| compound | space group | system | theory | computed band gap E_g [eV] | lab value |
|---|---|---|---|---|---|
| ZnGeN₂ (112̄0) | R3m | thickness t = 9.7 Å | HSE06 hybrid DFT | 1.20 | bulk ZnGeN2 (Pna21): band gap 3.4 eV (direct) |